Calculated properties

Compound	Symmetry	Case	Method	Remark	Result
SnTe₂	#164	(101̄1) surface, 9.3 Å film	PBEsol	-	mean NN distance 2.977 Å; separation of the film's two opposite outermost atomic planes 7.973 Å; minimum distance between any two atoms 2.938 Å
Ir₄Sn₆Zr	-	slab model of the (001) surface, about 10 Å thick (on the ordered crystal's own axes), with Ge for the outermost Sn	PBEsol	-	mean NN distance 2.587 Å; thickness between the outermost atoms 8.816 Å; shortest interatomic distance between a substituted site and the remainder of the film 2.527 Å
Co₂ScTi	#123	(110) surface, 8.4 Å film	r²SCAN	doubtful	mean NN distance 2.513 Å; separation of the film's two opposite outermost atomic planes 6.830 Å; minimum distance between any two atoms 2.425 Å
Cd₂SeTe₂Zn	#36	(010) surface, 3.8 Å film	HSE06	-	mean NN distance 2.535 Å; separation of the film's two opposite outermost atomic planes 2.132 Å; minimum distance between any two atoms 2.387 Å
Rh₃Ta	#166	(0001) surface, 4.4 Å film	r²SCAN	-	mean NN distance 2.526 Å; separation of the film's two opposite outermost atomic planes 2.168 Å; minimum distance between any two atoms 2.526 Å
TiTa5	P21/m	(001) surface, 16.0 Å film	r²SCAN	-	mean NN distance 2.743 Å; separation of the film's two opposite outermost atomic planes 14.49 Å; minimum distance between any two atoms 2.566 Å
Mg5In	Amm2	(100) surface, 9.7 Å film	r²SCAN	-	mean NN distance 3.086 Å; separation of the film's two opposite outermost atomic planes 8.014 Å; minimum distance between any two atoms 3.043 Å
SbSc₂Se	#187	(112̄0) surface, 7.9 Å film	r²SCAN	-	mean NN distance 2.727 Å; separation of the film's two opposite outermost atomic planes 6.694 Å; minimum distance between any two atoms 2.661 Å